First-principles data

Q: What does PBEsol on r2SCAN geometries give for Li on Ta's site in amorphous Ru37Ta37N26 (mean over sites) (remark: not checked against measurements; a learned potential made the glass; only 2 sites gave a value; sites were chosen for an easy hop of the host's atom)?
A: The impurity–vacancy binding energy with a neighboring V_Ta (positive values mean attraction) is -0.11 eV.

Task: estimate the RPBE on r2SCAN geometries result for Ti on Ta's site in amorphous Ni50Ta50 (mean over sites) (remark: not checked against measurements; a learned potential made the glass; only 2 sites gave a value; sites were chosen for an easy hop of the host's atom).
Answer: impurity–vacancy binding energy with a neighboring V_Ta (positive values mean attraction) 0.10 eV and energy barrier for hopping into an adjacent Ta vacancy 0.12 eV

Task: estimate the RPBE on r2SCAN geometries result for Pt on Ta's site in amorphous Ta4N (mean over sites) (remark: not checked against measurements; a learned potential made the glass; sites were chosen for an easy hop of the host's atom).
Answer: impurity–vacancy binding energy with a neighboring V_Ta (positive values mean attraction) -0.05 eV, energy barrier for hopping into an adjacent Ta vacancy 1.28 eV and relative activation energy for vacancy hopping vs Ta (barrier difference less binding) 0.44 eV

Task: estimate the RPBE on r2SCAN geometries result for K_Ta substitutional defect in amorphous Ru₃₇Ta₃₇N₂₆ (averaged over sites) (remark: not checked against measurements; a learned potential made the glass; some hops differ from the host atom's; only 2 sites gave a value; sites were chosen for an easy hop of the host's atom).
Answer: impurity–vacancy binding energy with a neighboring V_Ta (positive values mean attraction) 0.16 eV

Q: What does DFT-r2SCAN give for Li on Ta's site in amorphous Ta40W35Si25 (mean over sites) (remark: not checked against measurements; a learned potential made the glass; only 2 sites gave a value; sites were chosen for an easy hop of the host's atom)?
A: The impurity–vacancy binding energy with a neighboring V_Ta (positive values mean attraction) is 0.23 eV, the energy barrier for hopping into an adjacent Ta vacancy is 0.17 eV and the relative activation energy for vacancy hopping vs Ta (barrier difference less binding) is -1.00 eV.

Task: estimate the DFT-r2SCAN result for Zr_Ta substitutional defect in amorphous Ru₃₇Ta₃₇N₂₆ (averaged over sites) (remark: not checked against measurements; a learned potential made the glass; only 2 sites gave a value; sites were chosen for an easy hop of the host's atom).
Answer: impurity–vacancy binding energy with a neighboring V_Ta (positive values mean attraction) -0.13 eV, energy barrier for hopping into an adjacent Ta vacancy 1.09 eV and relative activation energy for vacancy hopping vs Ta (barrier difference less binding) -0.29 eV

Task: estimate the PBEsol on r2SCAN geometries result for Au_Ta substitutional defect in amorphous Ir₄₅Ta₅₅ (averaged over sites) (remark: not checked against measurements; a learned potential made the glass; only 1 site gave a value; sites were chosen for an easy hop of the host's atom).
Answer: impurity–vacancy binding energy with a neighboring V_Ta (positive values mean attraction) -0.05 eV and energy barrier for hopping into an adjacent Ta vacancy 0.07 eV

Q: What does RPBE on r2SCAN geometries give for Sn on Ta's site in amorphous Ta4N (mean over sites) (remark: not checked against measurements; a learned potential made the glass; some hops don't start from their lowest state; some hops differ from the host atom's; only 2 sites gave a value; sites were chosen for an easy hop of the host's atom)?
A: The impurity–vacancy binding energy with a neighboring V_Ta (positive values mean attraction) is 0.34 eV.

Task: estimate the RPBE on r2SCAN geometries result for Li_Ta substitutional defect in amorphous TaB₂ (averaged over sites) (remark: not checked against measurements; a learned potential made the glass; sites were chosen for an easy hop of the host's atom).
Answer: impurity–vacancy binding energy with a neighboring V_Ta (positive values mean attraction) -0.09 eV, energy barrier for hopping into an adjacent Ta vacancy 0.39 eV and relative activation energy for vacancy hopping vs Ta (barrier difference less binding) -1.63 eV